First-principles data

Compound & Symmetry & Case & Method & Remark & Result \\
\hline
reaction cyclo[CH(O)CHCHCHCH]* → (Cp)* + O* on Rh(111) precovered with 9.9 O per nm² & - & surface cell area 1.01 nm² & harmonic transition-state theory on RPBE//rev-vdW-DF2 & the layer rearranges into a higher form than its reference, and a lower one may exist; the search may have missed a lower arrangement of the layer & log₁₀ of the forward rate constant kf (s⁻¹) at 200 °C 1.0; log₁₀ of the forward rate constant kf (s⁻¹) at 300 °C 3.3; log₁₀ of the forward rate constant kf (s⁻¹) at 400 °C 4.9; lg(k_rev/s⁻¹) at 300 °C, site-normalised, unit coverages 2.0 \\
pristine am-InGaZnO4 surface & - & C atom (bonded to 2 H, C and In; one of 2 alike) of intact adsorbed InEt3, coverage 0.86 × 10¹⁴ cm⁻² & PBEsol ΔSCF on r2SCAN+rVV10 geometries & its lab check passed, but had no case like this; one small patch, and a learned potential made the glass; at best metastable, as a reacted form is lower & C 1s binding energy (referenced to the vacuum level of the adsorbate-free surface, calibrated to one measured line) 289.26 eV \\
c-In2O3 & - & interstitial Ru atom & r2SCAN with HSE06 band edges & a lower state may be missing; less sure for a partly filled d or f shell; an unsure finite-size correction; the carriers may be the host's own; a charge may not be stable; the host's gap may be too narrow & transition level ε(5+/4+) measured from the VBM 0.31 eV; transition level ε(5+/4+) measured down from the CBM 2.29 eV \\
a-Si3N4 with 4.3 NH2/nm² and 4.3 NH/nm² & - & reaction [C4H7O2]* + MoO2Cl2 → Cl* + [C4H7O2]MoO2Cl at a full inhibitor layer of butanoic acid (bound by nPrCOOH + NH2* → C4H7O2* + NH3; 4.3 per nm²), less one molecule per cell,, 1.16 nm² supercell & r2SCAN+rVV10 & not checked against measurements; an unconfirmed saddle; its edge-sharing tetrahedra may be unusually reactive; one patch of a glass that a learned potential made; the slab has a lower form & transition-state energy referenced to the reactants at infinite separation 0.87 eV; transition-state energy relative to the adsorbed state 1.73 eV \\
clean Pt(111) & - & MoCl5 adsorbed on a full inhibitor layer of aniline (bound by aniline → aniline*; 1.8 per nm²), less one molecule per cell,, 1.67 nm² supercell & r2SCAN+rVV10 & - & shortest distance from the molecule's Cl to the surface's Pt 2.43 Å; shortest distance from the molecule's Mo to the surface's Pt 2.56 Å; z(Mo, precursor) − z(top heavy atom, undisturbed layer) -0.5 Å; Q_Bader(adsorbate) -0.83 e \\
surface reaction CCHCHCHCH(C)O(ads) + O(ads) → CCHCCHCH(C)O(ads) + OH(ads) on Ru(10-15) & - & - & rev-vdW-DF2 & this method missed its lab check; a much lower path may exist & activation energy Ea (reference: reactants adsorbed separately) 2.02 eV \\
Al1 Cu3 & Pmmn & stoichiometric, a < b & PBEsol + transition-state theory with r2SCAN vibrations & the same calculation in r2SCAN missed its lab check on diffusion in compounds; leaves out a mechanism that could be faster; a lower path may exist & diffusion activation energy Q of Al along [010] for net transport, not tracer diffusion, at 300 °C 2.16 eV; base-10 logarithm of the net-transport diffusion coefficient of aluminum along [010], as distinct from its tracer value, in cm²/s at 100 °C -30.6; base-10 logarithm of the net-transport diffusion coefficient of aluminum along [010], as distinct from its tracer value, in cm²/s at 300 °C -20.4; base-10 logarithm of the net-transport diffusion coefficient of aluminum along [010], as distinct from its tracer value, in cm²/s at 400 °C -17.6 \\
monoclinic HfO2 & P2_1/c & Hf-site Zr, charge 0, atom: Hf with 7 O at 2.04 to 2.25 Å, 4.0 Å from the defect & PBEsol ΔSCF on r2SCAN geometries & such values missed their lab check, which had only other elements; the frozen core may make Hf's shifts 10 to 20% too large & EB(Hf 4f) − EB(Hf 4f, perfect crystal) -0.01 eV \\